DFT results

monoclinic HfO2 in P21/c, Sr on Hf's site next to W on Hf's site, charge -1, spin 1/2, about C1 symmetry, nucleus: Hf with 7 O at 2.06 to 2.26 Å, 3.45 Å from the atom with the most spin / DFT-HSE06 (remark: hardly checked against measurements for such a metal; the isotropic part lacks core polarization) / isotropic hyperfine coupling constant of ¹⁷⁷Hf 7.29 MHz / ¹⁷⁷Hf anisotropic hyperfine parameter b (A∥ = a + 2b) -0.19 MHz